orthorhombic La2Se5Zr in Pnma
functional: r²SCAN
density: 6.28 g/cm3
energy above the lowest-energy combination of other phases: -22 meV atom⁻¹
cohesive energy E_c: 5.35 eV atom⁻¹

tetragonal GaNi6Ta in P4/mmm
functional: r²SCAN
density: 10.87 g/cm3
energy above the lowest-energy combination of other phases: -15 meV atom⁻¹
cohesive energy E_c: 5.18 eV atom⁻¹
DOS at the Fermi level: 0.16 per eV per atom

tetragonal Co5Ta4 in I4/mmm
functional: r²SCAN
density: 13.62 g/cm3
energy above the lowest-energy combination of other phases: 127 meV atom⁻¹
cohesive energy E_c: 6.22 eV atom⁻¹
DOS at the Fermi level: 0.44 per eV per atom

TiTa2Mo in Immm
functional: r²SCAN
density: 12.28 g/cm3
energy above the lowest-energy combination of other phases: 51 meV atom⁻¹
cohesive energy E_c: 6.59 eV atom⁻¹
DOS at the Fermi level: 1.01 per eV per atom